With DFT-r2SCAN, we obtain for an O vacancy with added 2 H near the interface of amorphous Hf0.5Zr0.5O2 on amorphous SiO2 (1.2 Å into the amorphous Hf0.5Zr0.5O2 from interface 1) (remark: one site in one model; not checked against measurements) a passivation energy gain relative to 2 free H atoms (positive = bound), for the Fermi level at E_C in a-Hf0.5Zr0.5O2 of 3.00 eV.